{"formula": "parallel bilayer of H-WTe2 on PtS2 midway between AbC AbA and AbC BcB stacking", "case": "stacking written from the bottom layer up, anion sites capitalized, lattice mismatch fully accommodated by strain", "xc": "r2SCAN+rVV10", "remark": "not checked against measurements", "energy relative to AbC AbA stacking [meV per unit cell]": 9.27, "interlayer spacing between the facing atomic planes [Å]": 3.382, "electrostatic potential step (vacuum above minus below) [mV]": 278.9}